First-principles data

Compound & Symmetry & Functional & Result & expt. \\
\hline
C11H9N5S & P-1 & r2SCAN+rVV10 shifted to the HSE06 gap & RI (long-wavelength limit) 1.91; ε$_{inf}$ 3.64; index of refraction n for 589 nm light 2.05; birefringence in the long-wavelength limit 0.668; birefringence (λ = 589 nm) 0.884; absorption threshold for vertical transitions at α = 1 μm⁻¹ 2.54 eV & - \\
Cs$_{2}$LiYBr$_{6}$ & R$\bar{3}$m & DFT-HSE06 & theoretical band-gap energy 5.29 eV & Cs2LiYBr6 (Fm-3m): band gap 5.7 eV \\
Fr$_{2}$LiAsO$_{4}$ & Cmc2$_{1}$ & DFT-r2SCAN & effective mass of electrons along the crystallographic b axis 0.33 m0; electron mass parallel to the c-axis 0.37 m0; electron mass parallel to the a-axis 0.39 m0 & - \\
Sc$_{3}$Te$_{2}$S$_{2}$ & C2/m & DFT-r2SCAN & Sc 3d PDOS per atom integrated over occupied states 1.8; occupied Sc 3d band center relative to the Fermi level -3.46 eV; Te 5s PDOS per atom integrated over occupied states 1.8; occupied Te 5s band center relative to the Fermi level -11.62 eV; Te 5p PDOS per atom integrated over occupied states 4.6; occupied Te 5p band center relative to the Fermi level -3.10 eV & - \\